| Crystal | Space group | Method | Result |
|---|---|---|---|
| monoclinic rubidium magnesium indium chloride RbMg2In2Cl7 | C2/m | r2SCAN+rVV10 | mean Bader charge on rubidium atoms 0.88 e; mean Bader charge on magnesium atoms 1.74 e; mean Bader charge on indium atoms 0.81 e; mean Bader charge on chlorine atoms -0.85 e |
| orthorhombic thorium cobalt carbide Th2CoC | Cmcm | DFT (r2SCAN) | density of states at the Fermi level with spin-orbit coupling 0.62 per eV per atom |